Calculated properties

crystal & system & theory & remark & result \\
\hline
amorphous multicomponent oxide with In, Ga and Zn cations in a mole ratio of 1:2:1 & Ga atom (bonded to 4 O; 3.66 Å from the defect) at an O vacancy holding one H (charge +1; as H on metal; the missing O was bonded to 2 Ga and 1 Zn; nearest metals Ga at 1.6 Å, Zn at 2.6 Å, Ga at 2.7 Å, Ga at 2.9 Å and Ga at 3.1 Å) & HSE06 on r²SCAN geometries & such values missed their lab check; a learned potential made the glass & ⁷¹Ga NMR quadrupolar coupling parameter C_Q -22.0 MHz \\
amorphous Ga-Zn oxide (Ga:Zn = 5:1) & Ga atom (bonded to 4 O at 1.79 to 1.88 Å) (the higher in coupling of 2 such), defect-free, quenched sample 8 & r2SCAN meta-GGA & such values missed their lab check; a learned potential made the glass & ⁷¹Ga NMR quadrupolar coupling parameter C_Q -18.4 MHz; quadrupole asymmetry parameter η 0.89 \\
glassy Ga$_2$O$_3$ & Ga atom (with a share of the trapped electrons; neighbours O at 1.94, 1.97, 2.01 and 2.04 Å; nearest metal Ga at 2.52 Å; 1.43 Å from the defect) at an O vacancy (charge 0; the missing O was bonded to 3 Ga; nearest metals Ga at 1.4 Å, Ga at 1.7 Å, Ga at 2.3 Å, Ga at 3.3 Å and Ga at 3.4 Å) & r2SCAN meta-GGA & such values missed their lab check; a learned potential made the glass; includes a lasting rearrangement of the glass & ⁷¹Ga NMR quadrupolar coupling parameter C_Q -16.9 MHz; quadrupole asymmetry parameter η 0.88 \\
amorphous gallium zinc oxide with an atomic Ga:Zn ratio of 1:1 & Ga atom (bonded to 4 O; 3.38 Å from the defect) at interstitial H (charge +1; as a hydroxyl; nearest metals Ga at 2.4 Å, Zn at 2.7 Å, Ga at 2.8 Å, Zn at 2.8 Å and Ga at 3.4 Å) & r2SCAN meta-GGA & such values missed their lab check; a learned potential made the glass & ⁷¹Ga NMR quadrupolar coupling parameter C_Q 21.2 MHz; quadrupole asymmetry parameter η 0.57 \\
amorphous indium gallium oxide with an atomic In:Ga ratio of 1:5 & Ga atom (bonded to 4 O at 1.80 to 1.88 Å) (the lower in coupling of 2 such), defect-free, quenched sample 3 & r2SCAN meta-GGA & such values missed their lab check; a learned potential made the glass & ⁷¹Ga NMR quadrupolar coupling parameter C_Q -13.3 MHz; quadrupole asymmetry parameter η 0.60 \\
amorphous gallium zinc oxide with an atomic Ga:Zn ratio of 2:1 & Ga atom (bonded to 4 O at 1.83 to 1.85 Å), defect-free, quenched sample 8 & HSE06 on r²SCAN geometries & such values missed their lab check; a learned potential made the glass & ⁷¹Ga NMR quadrupolar coupling parameter C_Q 10.7 MHz \\
amorphous In-Ga oxide (In:Ga = 1:2) & Ga atom (bonded to 4 O; 3.84 Å from the defect) at interstitial H (charge +1; as a hydroxyl; nearest metals Ga at 2.3 Å, Ga at 2.4 Å, In at 2.5 Å, Ga at 3.0 Å and In at 3.0 Å) & LAK on r²SCAN geometries & such values missed their lab check; a learned potential made the glass & ⁷¹Ga NMR quadrupolar coupling parameter C_Q 14.3 MHz \\